Computed values

the gas-phase reaction Ti(OMe)3(OEt) → Ti(OH)(OMe)3 + C2H4 by r2SCAN-D4//PBE0-D3(BJ) (remark: not checked against measurements) → single-step enthalpy barrier at 298 K 246.9 kJ mol⁻¹
amorphous In-Ga-O with In:Ga = 1:5, Ga atom (neighbours O at 1.82, 1.83, 1.85 and 1.92 Å; nearest metal Ga at 2.80 Å; 2.62 Å from the defect) at interstitial H (charge +1; as a hydroxyl; nearest metals Ga at 2.4 Å, Ga at 2.6 Å, In at 2.7 Å, Ga at 2.9 Å and Ga at 3.6 Å) by HSE06 on r2SCAN geometries (remark: such values missed their lab check; a learned potential made the glass) → C_Q (e²qQ/h) of ⁷¹Ga 20.8 MHz, asymmetry parameter of the nuclear quadrupole interaction 0.44